Crystal, Case, Theory, Remark, Result
a free-standing (101) film of 5 cation layers cut from tetragonal (P42/nmc) ZrO2, "indexed on a 3.6 × 3.6 × 5.2 Å cell, with 3 HCl taken up on each face per 45 Å² cell", r2SCAN+rVV10, not checked against measurements, mean metal–ligand bond distance ⟨d⟩ in metal layer 1 numbered from the surface and averaged over the two faces 2.173 angstrom; mean metal–ligand bond distance ⟨d⟩ in metal layer 2 numbered from the surface and averaged over the two faces 2.141 angstrom; mean metal–ligand bond distance ⟨d⟩ in metal layer 3 numbered from the surface and averaged over the two faces 2.143 angstrom
a free-standing (110) film of 12 cation layers cut from tetragonal (P42/nmc) HfO2, "indexed on a 3.6 × 3.6 × 5.2 Å cell, bare", r2SCAN+rVV10, not checked against measurements; it may have no barrier to the lower form; only metastable, mean metal–ligand bond distance ⟨d⟩ in metal layer 1 numbered from the surface and averaged over the two faces 2.036 angstrom; mean metal–ligand bond distance ⟨d⟩ in metal layer 2 numbered from the surface and averaged over the two faces 2.109 angstrom; mean metal–ligand bond distance ⟨d⟩ in metal layer 3 numbered from the surface and averaged over the two faces 2.151 angstrom; mean metal–ligand bond distance ⟨d⟩ in metal layer 4 numbered from the surface and averaged over the two faces 2.155 angstrom; mean metal–ligand bond distance ⟨d⟩ in metal layer 5 numbered from the surface and averaged over the two faces 2.149 angstrom; mean metal–ligand bond distance ⟨d⟩ in metal layer 6 numbered from the surface and averaged over the two faces 2.144 angstrom
free-standing (010) slab of polar orthorhombic (Pca21) Hf0.5Zr0.5O2 with 6 cation layers, "c as the polar axis, Hf and Zr alternating plane by plane, each face of the 27 Å² slab cell carrying 2 × (NH instead of O)", r2SCAN+rVV10, not checked against measurements, mean metal–ligand bond distance ⟨d⟩ in metal layer 1 numbered from the surface and averaged over the two faces 2.101 angstrom; mean metal–ligand bond distance ⟨d⟩ in metal layer 2 numbered from the surface and averaged over the two faces 2.147 angstrom; mean metal–ligand bond distance ⟨d⟩ in metal layer 3 numbered from the surface and averaged over the two faces 2.144 angstrom
a free-standing (101) film of 6 cation layers cut from rutile (P42/mnm) SnO2, with 3 HF taken up on each face per 27 Å² cell, r2SCAN+rVV10, not checked against measurements, mean metal–ligand bond distance ⟨d⟩ in metal layer 1 numbered from the surface and averaged over the two faces 2.035 angstrom; mean metal–ligand bond distance ⟨d⟩ in metal layer 2 numbered from the surface and averaged over the two faces 2.061 angstrom; mean metal–ligand bond distance ⟨d⟩ in metal layer 3 numbered from the surface and averaged over the two faces 2.060 angstrom
6-cation-layer unsupported (112) slab of anatase TiO2 (space group I41/amd), unpassivated, r2SCAN+rVV10, not checked against measurements, mean metal–ligand bond distance ⟨d⟩ in metal layer 1 numbered from the surface and averaged over the two faces 1.855 angstrom; mean metal–ligand bond distance ⟨d⟩ in metal layer 2 numbered from the surface and averaged over the two faces 1.938 angstrom; mean metal–ligand bond distance ⟨d⟩ in metal layer 3 numbered from the surface and averaged over the two faces 1.944 angstrom